| compound | space group | case | functional | energy barrier to migration in three dimensions using only the diffusing ion's own sites [eV] |
|---|---|---|---|---|
| monoclinic Hg₂CdS₃ | Cc, monoclinic | vacancy-mediated Cd self-diffusion, ion charge: 2, path: the easiest that leads in all three directions | r2SCAN+rVV10 on a learned potential's paths | 1.53 |
| BiScS3 | R3c | Sc migration by the vacancy mechanism, charge: 3, path: the easiest that leads in all three directions | r2SCAN on a learned potential's paths | 2.55 |
| orthorhombic ordered Mg₀.₂₅Zn₀.₇₅O | Pmn2₁, orthorhombic | vacancy-mediated Mg self-diffusion, ion charge: 2, path: the easiest that leads in all three directions | r2SCAN on a learned potential's paths | 5.44 |
| hexagonal Ba₃Sr₃As₂P₄ | P6̄2m, hexagonal | vacancy-mediated Ba self-diffusion, ion charge: 2, path: the easiest that leads in all three directions | r2SCAN+rVV10 on a learned potential's paths | 3.14 |